Computed values

Compound; System; Theory; Remark; Result
low-density a-InGaZnO₄ model with ρ = 5.53 g·cm⁻³; "O atom (bonded to 2 In and 1 Ga; 3.35 Å from the defect) at an O vacancy holding one H (charge +1; as H on metal; the missing O was bonded to 1 In and 2 Ga; nearest metals Ga at 1.7 Å, In at 2.2 Å, Ga at 2.5 Å, Zn at 3.0 Å and Ga at 3.5 Å)"; LAK on r2SCAN geometries; "such values missed their lab check; a learned potential made the glass"; quadrupole coupling C_Q of ¹⁷O 4.15 MHz
amorphous In₂O₃; O atom (bonded to 3 In at 2.06 to 2.16 Å), defect-free, quenched sample 4; HSE06 on r2SCAN geometries; "such values missed their lab check; a learned potential made the glass"; quadrupole coupling C_Q of ¹⁷O 4.64 MHz
amorphous oxide with a metal composition of In:Ga:Zn = 4:2:3; "O atom (bonded to 2 In and 1 Ga; 3.44 Å from the defect) at an O vacancy holding one H (charge -1; as H on metal; the missing O was bonded to 2 In and 1 Ga; nearest metals Ga at 1.7 Å, In at 2.1 Å, Zn at 2.7 Å, In at 3.4 Å and Zn at 3.5 Å)"; r2SCAN; "such values missed their lab check; a learned potential made the glass; it may ionize in a larger cell; metals trap two of the electrons, and in HSE06 such forms are almost never as stable as charge +1; includes a lasting rearrangement of the glass"; "quadrupole coupling C_Q of ¹⁷O 4.53 MHz; field-gradient asymmetry η 0.32"
amorphous In-Zn-O with In:Zn = 1:1; O atom (bonded to 2 In and 2 Zn at 1.93 to 2.27 Å), defect-free, quenched sample 4; r2SCAN; "such values missed their lab check; a learned potential made the glass"; "quadrupole coupling C_Q of ¹⁷O -1.00 MHz; field-gradient asymmetry η 0.66"
amorphous oxide with a metal composition of In:Ga:Zn = 1:4:1; "O atom (bonded to 2 In, 1 Ga and 1 Zn; 3.41 Å from the defect) at interstitial H (charge -1; as a hydroxyl; nearest metals Ga at 2.4 Å, Zn at 2.5 Å, Zn at 2.5 Å, Ga at 2.8 Å and In at 3.0 Å)"; LAK on r2SCAN geometries; "such values missed their lab check; a learned potential made the glass; it may ionize in a larger cell; metals trap two of the electrons, and in HSE06 such forms are almost never as stable as charge +1"; quadrupole coupling C_Q of ¹⁷O 1.85 MHz
amorphous oxide with a metal composition of In:Ga:Zn = 5:1:6; "O atom (bonded to 1 In and 2 Zn; 2.81 Å from the defect) at an O vacancy holding two H (charge +2; as one H on metal and a hydroxyl; the missing O was bonded to 3 In; nearest metals In at 2.0 Å, In at 2.3 Å, In at 2.6 Å, In at 2.9 Å and In at 3.3 Å)"; r2SCAN; "such values missed their lab check; a learned potential made the glass; the sign means little, as η is near 1"; "quadrupole coupling C_Q of ¹⁷O -3.10 MHz; field-gradient asymmetry η 0.92"
amorphous In-Zn-O with In:Zn = 2:1; "O atom (bonded to 2 In and 1 Zn; 3.60 Å from the defect) at an O vacancy (charge +2; the missing O was bonded to 3 In and 1 Zn; nearest metals In at 2.1 Å, In at 2.2 Å, Zn at 2.3 Å, In at 2.7 Å and Zn at 3.2 Å)"; r2SCAN; "such values missed their lab check; a learned potential made the glass; includes a lasting rearrangement of the glass; the sign means little, as η is near 1"; "quadrupole coupling C_Q of ¹⁷O 4.91 MHz; field-gradient asymmetry η 0.99"
amorphous oxide with a metal composition of In:Ga:Zn = 4:1:1; "O atom (bonded to 3 In and 1 Ga; 2.78 Å from the defect) at an O vacancy (charge 0; the missing O was bonded to 3 In and 1 Ga; nearest metals Ga at 1.5 Å, In at 1.8 Å, In at 2.3 Å, In at 2.8 Å and In at 3.8 Å)"; LAK on r2SCAN geometries; "such values missed their lab check; a learned potential made the glass"; quadrupole coupling C_Q of ¹⁷O 2.94 MHz
amorphous In-Ga-Zn oxide (In:Ga:Zn = 2:1:2); "O atom (bonded to 2 Ga and 1 Zn; 2.95 Å from the defect) at an O vacancy (charge 0; the missing O was bonded to 2 Ga and 1 Zn; nearest metals Ga at 1.4 Å, Ga at 1.7 Å, Zn at 2.0 Å, Zn at 3.0 Å and In at 3.2 Å)"; LAK on r2SCAN geometries; "such values missed their lab check; a learned potential made the glass"; quadrupole coupling C_Q of ¹⁷O 3.69 MHz
amorphous In-Ga-Zn oxide (In:Ga:Zn = 1:2:1); "O atom (bonded to 1 In and 2 Ga; 3.45 Å from the defect) at interstitial H (charge +1; as a hydroxyl; nearest metals Zn at 2.5 Å, Zn at 2.5 Å, Zn at 2.5 Å, Ga at 3.2 Å and Ga at 3.2 Å)"; r2SCAN; "such values missed their lab check; a learned potential made the glass"; "quadrupole coupling C_Q of ¹⁷O 6.43 MHz; field-gradient asymmetry η 0.31"
amorphous oxide with a metal composition of In:Ga:Zn = 2:1:1; "O atom (bonded to 1 In and 3 Zn; 3.94 Å from the defect) at interstitial H (charge +1; as a hydroxyl; nearest metals Zn at 2.5 Å, In at 2.6 Å, In at 2.7 Å, In at 2.9 Å and In at 3.2 Å)"; LAK on r2SCAN geometries; "such values missed their lab check; a learned potential made the glass"; quadrupole coupling C_Q of ¹⁷O -2.39 MHz
amorphous In-Ga-Zn oxide (In:Ga:Zn = 10:1:1); "O atom (bonded to 2 In, 1 Ga and 1 Zn; 2.48 Å from the defect) at interstitial H (charge -1; as a hydroxyl; nearest metals In at 2.6 Å, Ga at 2.7 Å, In at 2.7 Å, In at 2.7 Å and In at 2.8 Å)"; LAK on r2SCAN geometries; "such values missed their lab check; a learned potential made the glass; it may ionize in a larger cell; metals trap two of the electrons, and in HSE06 such forms are almost never as stable as charge +1"; quadrupole coupling C_Q of ¹⁷O -2.32 MHz
amorphous oxide with a metal composition of In:Ga:Zn = 1:1:2; "O atom (bonded to 1 Ga and 3 Zn; 3.87 Å from the defect) at interstitial H (charge -1; as a hydroxyl; nearest metals Ga at 2.3 Å, Zn at 2.4 Å, Zn at 2.5 Å, Ga at 2.6 Å and In at 2.8 Å)"; HSE06 on r2SCAN geometries; "such values missed their lab check; a learned potential made the glass; metals trap two of the electrons, and in HSE06 such forms are almost never as stable as charge +1; includes a lasting rearrangement of the glass"; quadrupole coupling C_Q of ¹⁷O -2.65 MHz
amorphous In-Ga oxide (In:Ga = 1:1); "O atom (bonded to 3 In and 1 Ga; 3.22 Å from the defect) at interstitial H (charge -1; as a hydroxyl; nearest metals Ga at 2.4 Å, Ga at 2.5 Å, In at 2.7 Å, In at 2.7 Å and Ga at 2.7 Å)"; LAK on r2SCAN geometries; "such values missed their lab check; a learned potential made the glass; metals trap two of the electrons, and in HSE06 such forms are almost never as stable as charge +1; includes a lasting rearrangement of the glass"; quadrupole coupling C_Q of ¹⁷O -2.20 MHz
amorphous oxide with a metal composition of In:Ga:Zn = 1:3:6; O atom (bonded to 1 In, 1 Ga and 2 Zn at 1.87 to 2.47 Å), defect-free, quenched sample 1; LAK on r2SCAN geometries; "such values missed their lab check; a learned potential made the glass; the sign means little, as η is near 1"; quadrupole coupling C_Q of ¹⁷O 2.92 MHz
amorphous oxide with a metal composition of In:Ga:Zn = 2:3:1; "O atom (bonded to 2 Ga and 2 Zn; 2.64 Å from the defect) at an O vacancy holding one H (charge -1; as H on metal; the missing O was bonded to 1 In and 2 Ga; nearest metals Ga at 2.0 Å, In at 2.1 Å, Ga at 2.2 Å, Ga at 2.6 Å and Ga at 3.4 Å)"; LAK on r2SCAN geometries; "such values missed their lab check; a learned potential made the glass; it may ionize in a larger cell; metals trap two of the electrons, and in HSE06 such forms are almost never as stable as charge +1"; quadrupole coupling C_Q of ¹⁷O -1.95 MHz
amorphous Ga₂O₃; "O atom (bonded to 3 Ga; 3.26 Å from the defect) at an O vacancy (charge 0; the missing O was bonded to 3 Ga; nearest metals Ga at 1.1 Å, Ga at 1.7 Å, Ga at 2.6 Å, Ga at 3.1 Å and Ga at 3.5 Å)"; HSE06 on r2SCAN geometries; "such values missed their lab check; a learned potential made the glass"; quadrupole coupling C_Q of ¹⁷O 6.86 MHz
amorphous oxide with a metal composition of In:Ga:Zn = 3:1:1; O atom (bonded to 2 In, 1 Ga and 1 Zn at 1.98 to 2.20 Å), defect-free, quenched sample 1; r2SCAN with semicore states; "such values missed their lab check; a learned potential made the glass"; quadrupole coupling C_Q of ¹⁷O -1.61 MHz
amorphous oxide with a metal composition of In:Ga:Zn = 2:2:1; "O atom (of a hydroxyl; neighbours In at 2.17 Å (which has 6 O), In at 2.26 Å (5 O), In at 2.46 Å (6 O); H at 0.988 Å; 0.99 Å from the defect) at interstitial H (charge -1; as a hydroxyl; nearest metals Zn at 2.5 Å, In at 2.6 Å, In at 2.6 Å, Zn at 2.9 Å and Ga at 3.0 Å)"; HSE06 on r2SCAN geometries; "such values missed their lab check; a learned potential made the glass; metals trap two of the electrons, and in HSE06 such forms are almost never as stable as charge +1; includes a lasting rearrangement of the glass"; "quadrupole coupling C_Q of ¹⁷O -5.66 MHz; field-gradient asymmetry η 0.80"